Experiment gives RbF (phase not stated) an electronic permittivity of 1.93 (squared refractive index extrapolated from visible to infinite wavelength). RbF (P6$_{3}$/mmc, No. 194) was studied in DFT-r2SCAN, where its electronic permittivity by r2SCAN equals 2.07. Within DFT-HSE06, CaAlSnN$_{3}$ (Cm, No. 8) is found to have a calculated least direct gap of 2.89 eV and a density of 4.47 g/cm³. Within r²SCAN+U, NiMnGe$_{2}$O$_{6}$ (R-3, No. 148) is found to have a net moment of 0.00 μB per atom. Within r²SCAN+rVV10, SnNb5S12 (Pmma) is found to have a net moment of 0.00 μB per atom. Within DFT-r2SCAN, BaSrWO$_{5}$ (Pnma, No. 62) is found to have a net moment of 0.00 μB per atom. RaGe4O9 (P-6c2) was studied in DFT-r2SCAN, where its shear modulus equals 55 GPa and its Young's modulus equals 142 GPa. Within DFT (LDA), a (20-21) slab of ZrN (P6$_{3}$/mmc, No. 194) is found to have a surface energy of 2.47 J/m². In the lab, TiO2 (Pbcn) shows a density of 4.33 g/cm³ (columbite TiO2-II). In the lab, TiO2 (rutile, P42/mnm) shows a cohesive energy of 6.5805 eV per atom (0 K). Within r²SCAN+rVV10, TiO$_{2}$-II (Pbcn, No. 60) is found to have a density of 4.35 g/cm³, an energy above competing phases of -148 meV/atom and a cohesive energy of 6.92 eV/atom. Within DFT-r2SCAN, the (110) surface of Li3Ni2Zn8 (I-43m) (no spin) is found to have a surface energy of 1.03 J/m². Li12Nb4O15(O2) (Cm) was studied in derived from HSE06, and from the study of self-trapping (r²SCAN, with the carrier's self-interaction removed), with any spin-orbit correction, where its calculated band gap, with any spin-orbit shift, less the depth of the self-trapped hole's level equals 2.42 eV. KTa$_{2}$S$_{4}$ (Pmmn, No. 59) was studied in DFT-r2SCAN, where its net moment equals 0.00 μB per atom. Within DFT-r2SCAN, MgW2CN2 (P63/mmc) is found to have a density of 12.04 g/cm³, an energy above competing phases of 0 meV/atom, a cohesive energy of 6.58 eV/atom and a states at Fermi level of 0.05 per eV per atom. Within r²SCANh, BiNb$_{3}$O$_{10}$ (P-1, No. 2) is found to have a calculated least direct gap of 2.84 eV, a density of 6.27 g/cm³ and an energy above competing phases of 100 meV/atom. Within DFT-r2SCAN, a (131) slab of YNiGe$_{2}$ (Cmcm, No. 63) (remark: on (131), next to Ni) is found to have a barrier to splitting adsorbed H2 in r2SCAN of 0.26 eV and a transition-state energy for splitting H2 in r2SCAN of -0.14 eV. Within r²SCAN+rVV10, the (112) surface of CsTaN2 (I-42d) (remark: may be polar) is found to have a surface energy of 1.77 J/m². BaPbHf$_{2}$O$_{6}$ (Fm-3m, No. 225) was studied in DFT-r2SCAN, where its energy of formation equals -3.21 eV per atom. Within DFT-r2SCAN, a (10-12) slab of Ca$_{2}$PtSi$_{3}$ (P6/mmm, No. 191) is found to have a surface energy of 1.28 J/m². HgBeSiO$_{4}$ (I-4, No. 82) was studied in DFT-r2SCAN, where its calculated least direct gap equals 2.84 eV. Within r²SCAN+rVV10, Pb$_{3}$CdI$_{8}$ (R-3m, No. 166) is found to have a bulk modulus of 15 GPa. Y2NiSi3 (Fddd) was studied in DFT-PBEsol, where its mean energy of a set of vacancies equals 2.42 eV. Within DFT-r2SCAN, RaPtSi (P213) is found to have a shear modulus of 32 GPa and a Young's modulus of 85 GPa. Within DFT-HSE06, Na$_{4}$Mo$_{3}$Te$_{5}$ (P2$_{1}$/c, No. 14) is found to have a calculated least direct gap of 0.55 eV. Within DFT-r2SCAN, BaCa$_{7}$Mn$_{15}$BeP$_{16}$ (Cm, No. 8) is found to have an energy of formation of -0.96 eV per atom. Mn$_{5}$O$_{6}$(TeO$_{3}$)$_{2}$ (P-1, No. 2) was studied in r²SCAN+U+rVV10, where its density equals 4.93 g/cm³ and its energy above competing phases equals 66 meV/atom. Ba$_{3}$IrO$_{6}$ (P2$_{1}$/c, No. 14) was studied in DFT-r2SCAN, where its bulk modulus equals 96 GPa. Within r²SCAN+rVV10, Rb2Ni9In2Sn5 (P-3m1) is found to have a mean surface energy of the equilibrium shape of 0.38 J/m², a share of the equilibrium shape on its main form of face of 74 %, a flatness of the equilibrium shape of 5.31, an elongation of the equilibrium shape of 1, a sphericity of the equilibrium shape of 0.60 and a formation energy of a 5 nm particle of -0.078 eV per atom. CaMg$_{2}$Mn$_{2}$(CN$_{2}$)$_{5}$ (C2/m, No. 12) was studied in r²SCAN+rVV10, where its largest atomic moment equals 4.17 μB, its magnetisation equals 0.00 T and its lead of parallel spins over the best other order equals -38 meV per magnetic atom. Within HSE06+D3, BiSbSe2S (Pnma) is found to have a calculated least direct gap of 1.41 eV, a calculated band gap with spin-orbit coupling of 0.92 eV, a density of 6.82 g/cm³ and an energy above competing phases of 3 meV/atom. Within r²SCAN+rVV10, a (0001) slab of Li$_{2}$HfI$_{6}$ (R-3, No. 148) is found to have a semilocal ionisation energy of 6.28 eV and a semilocal electron affinity of 3.98 eV. Within DFT-r2SCAN, Gd8Bi2O15 (P-3m1) is found to have a net moment of 0.00 μB per atom. In the lab, GaAs (F-43m) shows a shear modulus of 48.7 GPa and a Young's modulus of 117 GPa. SC16 GaAs was studied in DFT-r2SCAN, where its shear modulus equals 52 GPa and its Young's modulus equals 124 GPa. Cd$_{3}$ZnTe$_{4}$ (P-43m, No. 215) was studied in G₀W₀@r²SCAN, before the exciton, where its calculated band gap by G0W0, before the exciton equals 1.89 eV.